- pristine Ru(0001), surface Ru atom (bonded to 9 Ru, and to N of the adsorbate; 0.1 Å above the adsorbate-free surface's top heavy atom) beside intact adsorbed NH3, coverage 0.99 per nm²: PBEsol ΔSCF on r2SCAN+rVV10 geometries core-level Ru 3d5/2 binding energy (from the Fermi level, calibrated to one measured line) 279.87 eV, core-level Ru 3d5/2 binding-energy shift (relative to the substrate's own line) -0.13 eV
- the aqueous cleavage of the Si-N bond of Si(OH)3-NHSiH3 (a cluster model of silicon nitride) by water, 3 further explicit waters, in pure water, associative path: ωB97M-V/C-PCM//B3LYP-D4 (remark: this method missed its lab check) Gibbs energy of the reactant complex relative to the separated reactants (25 °C) 14.0 kJ/mol, Gibbs energy of the first transition state relative to the separated reactants (Si-O forms and 2 H transfers, 25 °C) 88.2 kJ/mol, Gibbs energy of the intermediate relative to the separated reactants (adduct, 25 °C) 30.4 kJ/mol, Gibbs energy of the product complex relative to the separated reactants (25 °C) -18.3 kJ/mol
- dried amorphous SiO2 surface exposing strained Si sites (free OH density 1.4 nm⁻²), tetrakis(ethylmethylamido)hafnium adsorbed, 1.45 nm² cell, gas at 10 Pa: transition-state theory on rev-vdW-DF2//r2SCAN+rVV10 (remark: not checked against measurements; one patch of a glass that a learned potential made; the slab has a lower form) log10 of the equilibrium fractional coverage by the intact molecule, ignoring reactions (250 °C) 0.0
- Ir(cyclo[CH2CHCHCHCHCH])(MeCp) adsorbed on Ir(111): rev-vdW-DF2 (remark: this method missed its lab check) formation energy (against Ir(s), CH4(g) and H2(g)) 10.07 eV
- gaseous MnCl(CO)5: ωB97M-V//PBE0-D3(BJ) ground-state spin multiplicity 1
- a-InGaZnO (In:Ga:Zn = 3:1:1), Ga atom (bonded to 4 O at 1.81 to 1.87 Å) (the lower in coupling of 2 such), defect-free, quenched sample 3: HSE06 on r2SCAN geometries (remark: such values missed their lab check; a learned potential made the glass) quadrupole coupling C_Q of ⁷¹Ga -12.2 MHz
- formation of the CFClCF⁺/F⁻ ion pair in electron collisions with free C2F3Cl molecules, parent molecule: chlorotrifluoroethylene: ωB97M-V//ωB97X-D3(BJ) (remark: not checked against measurements; a ground state's spin is unsure) thermochemical threshold energy at 0 K 11.76 eV
- zinc oxide (ZnO), Pd substitutional on Zn (Pd_Zn), net spin 3 μB at charge +1 and 2 μB at charge 0: HISS + one-dimensional multiphonon theory with HSE06 coupling (remark: such values missed their lab check badly, and real capture can be far faster) direct multiphonon capture cross-section at 300 K (hole capture at charge 0) 3.4e-16 cm²
- monoclinic HfO2, F-N pair (F_O–N_i), charge 0, on the O site with 3 Hf at 2.04 to 2.14 Å, atom: N with 1 O at 1.51 Å and 3 Hf at 2.10 to 2.15 Å, part of the defect: r²SCAN Bader charge of N (ground state) -0.93 e
- SiO2 on 4H-SiC(0001) and (000-1) (model 4), C atom (bonded to 3 Si at 2.00 to 2.01 Å; 0.0 Å from the defect's centre; 0.3 Å into the amorphous SiO2 from the interface at the Si face (0001) of 4H-SiC) at a C dangling bond (backed by three Si, a C adatom on the hollow site) (charge +1; 0.3 Å into the amorphous SiO2 from the interface at the Si face (0001) of 4H-SiC) in a stack: HSE (remark: one small model of the interface) intrinsic-atomic-orbital (IAO) charge of C (ground state) -0.44 e
- dissociative ionization of gaseous Ni(CO)2(PH3) by electron impact to give Ni(CO)2 + PH3⁺ + 2 e⁻: ωB97M-V//ωB97X-D3(BJ) (remark: not checked against measurements) thermochemical threshold energy at 0 K 10.93 eV
- pristine Co(0001), ordered monolayer of the thiol C4H10S (R-SH → RS* + ½ H2, R = butyl), 3.81 molecules per nm², 1 per cell: r2SCAN+rVV10 on rev-vdW-DF2 geometries (remark: not checked against measurements) reaction energy per molecule (from the uncoated surface and the gas, negative if favourable) -1.99 eV, work function of the uncoated surface 5.12 eV
- Cl/Si(001)-(2×1), reaction SiCl2(g) + Cl* → SiCl3* (insertion in a surface bond) at a surface Si atom, 2.36 nm² cell: transition-state theory on rev-vdW-DF2//r2SCAN+rVV10 (remark: not checked against measurements) log10 of the rate of crossing the barrier in s⁻¹ (from the gas at 1 Torr, per free site, 400 °C) -0.4, log10 of the rate of crossing the barrier in s⁻¹ (from the gas at 1 Torr, per free site, 600 °C) 0.0, log10 of the rate of crossing the barrier in s⁻¹ (from the gas at 1 Torr, per free site, 800 °C) 0.3, log10 of the rate of crossing the barrier in s⁻¹ (from the gas at 1 Torr, per free site, 1000 °C) 0.6, log10 of the rate constant of crossing the barrier in s⁻¹ (from the adsorbed state, 400 °C) 8.7, log10 of the rate constant of crossing the barrier in s⁻¹ (from the adsorbed state, 600 °C) 9.3
- bare α-Al2O3(0001) slab, ordered monolayer of the phosphonic acid C10H6F17O3P (R-PO(OH)2 → RPO3H* + H*, R = 1H,1H,2H,2H-perfluorodecyl, H* on a surface anion), 2.56 molecules per nm², 1 per cell: rev-vdW-DF2 (remark: not checked against measurements; protons moved, so the layer isn't quite the equation's product; includes a rearrangement of the surface) reaction energy per molecule (from the uncoated surface and the gas, negative if favourable) -4.84 eV, reaction energy per area (from the uncoated surface and the gas, negative if favourable) -12.4 eV/nm²
- wurtzite AlN with Mg on 4.17% of the cation sites and O on 4.17% of the anion sites, stress-free, one quasi-random Al46Mg2N46O2 cell, uniform polarization reversal through the layered hexagonal structure: HSE06 on r2SCAN+rVV10 geometries (remark: not checked against measurements) switching barrier 199.1 meV per formula unit
- solid Zn2(C8H18NO)2(Et)2 (C8H18NO has SMILES CC(CN(C)C)C(C)(C)[O-]), molecular crystal, space group P21/c, 2 formula units per primitive cell: PBE0-D4//rev-vdW-DF2 (remark: the same calculation in rev-vdW-DF2 missed its lab check on differences between like compounds; melting and decomposition are ignored; this method overstates metal-organics' vapor pressures, on average over tenfold) log10 of the vapor pressure in Pa (25 °C) -1.0, log10 of the vapor pressure in Pa (125 °C) 3.8, log10 of the vapor pressure in Pa (175 °C) 5.3, log10 of the vapor pressure in Pa (225 °C) 6.6, sublimation temperature at a vapor pressure of 1 Torr 357 K